Formula & Symmetry & Case & Method & Principal ¹⁷O hyperfine value (smallest in size) [MHz] & Principal ¹⁷O hyperfine value (middle in size) [MHz] & Principal ¹⁷O hyperfine value (largest in size) [MHz] & Core-polarization part of the isotropic ¹⁷O hyperfine coupling [MHz] \\
\hline
m-HfO2 & - & Mg substituting for Hf next to N substituting for O (Mg(Hf)–N(O)), charge +2, spin 1/2, on the O site with 3 Hf at a mean 2.08 Å, about C1 symmetry, nucleus: O with 1 N at 1.31 Å and 2 Hf at 2.15 to 2.44 Å, 1.31 Å from the atom with the most spin & DFT-HSE06 & 14.1 & 15.7 & -94.8 & 28.7 \\
alpha-quartz SiO2 & P3_221 & oxygen divacancy (V(O)–V(O)), charge -1, spin 1/2, about C2 symmetry, nucleus: O with 2 Si at 1.60 to 1.68 Å, 3.83 Å from the atom with the most spin, mean of 2 alike & DFT-HSE06 & -39.8 & -40.9 & -61.6 & 4.74 \\